At the r2SCAN+rVV10 level, the reaction O-InCl2* + H2O → O-InCl(OH)* + HCl (co-reactant's ligand exchange; following O-H* + InCl3 → O-InCl2* + HCl; the grafted In is bonded to one O and two OH of the surface) on hydroxylated beta-Ga₂O₃ (010) surface with 5.8 terminal and 5.8 bridging OH groups per square nanometre (1.37 nm² supercell) shows a zero-point correction to Ea from the adsorbed state of -0.13 eV, a zero-point energy correction to the transition-state energy relative to the separated reactants of -0.01 eV, a ZPE contribution to the adsorption energy of the precursor state before reaction of 0.12 eV and a ΔZPE of reaction (separated reactants → separated products) of -0.04 eV. At the HSE06 on r2SCAN geometries level, an O atom (bonded to 2 In and 2 Zn at 1.94 to 2.14 Å) in amorphous In-Zn oxide (In:Zn = 1:2) (defect-free, quenched sample 3) (remark: such values missed their lab check; a learned potential made the glass) shows a ¹⁷O quadrupole coupling constant (C_Q) of 2.29 MHz. At the PBEsol on HSE06 geometries level, the W–H complex (W_Hf–Hᵢ) in m-HfO₂ (charge 0, spin 1/2, about C1 symmetry, nucleus: O with 1 H at 2.07 Å, 3 Hf at 2.09 to 2.26 Å and 1 W at 2.13 Å, 2.13 Å from the atom with the most spin) shows an isotropic ¹⁷O hyperfine constant A_iso of 3.21 MHz, a ¹⁷O anisotropic HFCC A_aniso (A∥ = A_iso + 2A_aniso) of -3.89 MHz, an e²qQ/h for ¹⁷O of -2.54 MHz and an atomic spin population (Voronoi partitioning) of 0.030 electrons. At the PBEsol ΔSCF on r2SCAN+rVV10 geometries level, an O atom (bonded to C and Ti; one of 2 alike) of intact adsorbed Ti(OiPr)4 on a-Al₂O₃ functionalized with OH at 7.2 groups/nm² (at a coverage of 0.45/nm²) (remark: its lab check passed, but had no case like this; one small patch, and a learned potential made the glass; the surface is metastable, as it has a lower form; a bond of the surface opens) shows an O 1s core-level binding energy (CLBE, from the surface's pre-adsorption vacuum level, aligned to one measured peak) of 536.81 eV and an O 1s chemical shift referenced to the substrate's own O 1s line of 0.77 eV. At the HSE06-D3(BJ)//r2SCAN+rVV10 with a CCSD(T) cluster correction level, the etch step (*NH)SiF2(CH3) + HCl(g) → *NH2 + SiClF2(CH3)(g) (HCl breaking the last Si-N back bond) on (101) surface of α-cristobalite SiO₂ with a single-silanol density of 4.9 nm⁻² (cell area 1.63 nm²) (remark: r2SCAN+rVV10 missed its lab check on barriers; a higher saddle may lie on the way; the saddle covers only a later part of the step; the saddle covers only part of the step) shows a reverse barrier height measured from the adsorbed product state of 0.62 eV. At the GGA-PBEsol level, polar orthorhombic (Pca21) HfO2 with Sc on 3.12% of the cation sites and V on 3.12% of the cation sites (stress-free, one quasi-random Hf30ScVO64 cell, uniform polarization reversal with the polar and spacer layers swapping roles) (remark: the same calculation in r2SCAN+rVV10 missed its lab check; another path to the same state is lower; real films switch at far lower fields) shows an intrinsic coercive field from max. dE/dP along the path, forward switching of 14.0 MV/cm and a homogeneous-switching coercive field from the path's steepest slope, backward of 14.2 MV/cm. According to PBEsol ΔSCF on r2SCAN+rVV10 geometries, an F atom (bonded to C, and to Ti of the surface) of intact adsorbed hexafluoroacetylacetone (enol) on bare (101) surface of anatase TiO₂ (at a coverage of 0.86/nm²) (remark: its lab check passed, but had no case like this; at best metastable, as a reacted form is lower) has a F 1s core-level binding energy (CLBE, from the surface's pre-adsorption vacuum level, aligned to one measured peak) of 692.77 eV. At the r2SCAN ΔSCF level, the Be–N complex (Be_Si–N_C) in 4H-SiC (4H polytype, charge -1, on the Si site with 4 C at 1.89 to 1.90 Å and the C site with 4 Si at 1.88 to 1.90 Å, atom: N with 3 Si at 1.82 Å and 1 Be at 2.09 Å, part of the defect) (remark: such values missed their lab check) shows a N 1s binding energy minus that of nitrogen substituting for carbon in charge state +1 of -1.69 eV, an initial-state term of ΔEB(N 1s) (reference: N on the C site, defect charge +1) of -1.82 eV and a core-hole screening contribution to the N 1s binding-energy shift with respect to substitutional N_C with charge +1 of 0.13 eV.